Calculations on rhombohedral RbPrS2 (No. 166) ((0001) in-plane biaxial strain of +1.5%, no out-of-plane cell relaxation) with LDA yield a magnetic moment of 0.50 μB/atom.